Q: What does TPSS give for MnCrP8 [C2]?
A: The magnetic moment is 0.13 μB/atom.

Q: What does DFT-PBE give for CuAlSiSe$_4$ [I$\bar{4}$] (-3% equibiaxial strain in (001))?
A: The strain normal to the (001) plane is 2.691 %.

Task: estimate the PBE+D3 result for BiSb$_7$Te$_{12}$ [R3m] (+2% equibiaxial strain in (0001)).
Answer: volume 33.6 Å³/atom

Task: estimate the DFT (LDA) result for Ca$_2$P [R$\bar{3}$m].
Answer: volume 32.5 Å³/atom